| crystal | symmetry | system | functional | remark | result |
|---|---|---|---|---|---|
| LaPdAuGe2 | #129 | - | PET-MAD-S 1.6 (machine-learned potential) | without LO-TO splitting | maximum zone-center phonon frequency (no LO-TO splitting) 225 cm-1 |
| Sc2InN | #63 | (001)-oriented surface, 4.5 Å thick film | AM05 | doubtful: it includes the strain energy of another functional's geometry | γ_surf 1.20 J/m^2 |
| Ba2Cu2SSe2 | C2/m | Pb substituting for Cu, 1 in 8 | LDA | doubtful | M_tot per cell 0.320 Bohr magnetons; largest on-site spin moment 0.084 Bohr magnetons |
| Cd5S2Se2Te | #8 | - | Stillinger-Weber (force field) | - | lowest optical-branch frequency at the BZ center (negative for an imaginary mode) 59.26 cm-1 |
| GeBiSbTe4 | - | sheet | LAK | - | EA 4.07 eV |
| iron antimonate (FeSbO4) | #65 | - | r2SCAN | - | compression modulus 201 GPa |
| Ni2SiO4 | Fd-3m | Ti substituting for Si, 1 in 4 | HSE06 | - | ΔE_sub -0.92 eV |
| Sc2ZrGaN | #123 | V_Sc^×, periodic cell with 30 atoms | r2SCAN | - | D(E) averaged from about 0.4 eV below to about 0.4 eV above E_F 0.472 states/eV per atom |
| InSb5Se4Te5 | - | In_Te^× (site 3 of 5) in a sheet, 30 atoms per supercell, pure elements as reference | PET-OMAD-S+D3(BJ) (machine-learned potential) | - | defect formation energy 1.26 eV |
| YHfIr2 | P4/mmm | - | vdW-DF2 | - | E_form -1.03 eV atom⁻¹ |
| Ca2MgNi2 | #71 | - | WC | - | average volume per atom 20.2 A^3/atom |
| PtPdAl | #62 | V_Al^×, periodic cell with 24 atoms | r2SCAN | - | D(E) averaged from about 0.4 eV below to about 0.4 eV above E_F 0.358 states/eV per atom |
| Nb3Cr | #12 | - | PBEsol | - | compression modulus 196 GPa |
| InGa4AlP6 | #5 | B_Ga (site 1 of 4), 1 of 12 replaced | HSE06 | - | calculated max. energy gap near E_F 2.183 eV; calculated E_gap (HOMO-LUMO) 2.183 eV |
| Sc7NiBr12 | R-3 | neutral Br vacancy (site 2 of 2), 40-atom cell, from the pure elements | HSE06 | doubtful: it includes the strain energy of another functional's geometry | defect formation energy 3.72 eV |
| Ta3W2Ru | #123 | - | PET-OMAD-S (machine-learned potential) | - | Hill-averaged shear modulus G_H 84.51 GPa; Hill-averaged Young's modulus 227.1 GPa; elastic tensor component C11 357.6 GPa; elastic tensor component C12 199.3 GPa; elastic tensor component C13 172.5 GPa; elastic tensor component C33 373.6 GPa |
| rhombohedral BiAlO3 | #161 | P_Al, with 12.5% phosphorus | r2SCAN0+SOC | - | calculated max. energy gap near E_F 3.434 eV; calculated E_gap (HOMO-LUMO) 3.434 eV |
| L12 Pt3Ag | - | - | SOGGA | - | D(E) averaged from about 0.2 eV below to about 0.2 eV above E_F 0.908 states/eV per atom |
| La7Ac | #225 | - | r2SCAN | - | average volume per atom 37.9 A^3/atom |
| TiIrRh2 | #123 | - | WC | - | D(E) averaged from about 0.4 eV below to about 0.4 eV above E_F 0.853 states/eV per atom |
| zinc-blende SiGe | F-43m | Cu substituting for Si, 1 in 27 | r2SCAN | - | lattice parameter a 5.542 Å; average distance from the dopant site to its 4 nearest neighbors 2.360 Å; ΔV/V (per-atom volumes) -0.183 % |
| PdAl4Si | #141 | (110)-oriented surface, 8.4 Å thick film | r2SCAN | - | vacuum work function 4.49 eV |
| ordered In0.75Ga0.25As | #38 | S_As (site 4 of 5), 1 of 16 replaced | r2SCAN | - | calculated E_gap (HOMO-LUMO) 0.000 eV |
| WC-type MoN | P-6m2 | Br substituting for N, 5.56% Br | BEEF-vdW | - | D(E) averaged from about 0.4 eV below to about 0.4 eV above E_F 0.585 states/eV per atom |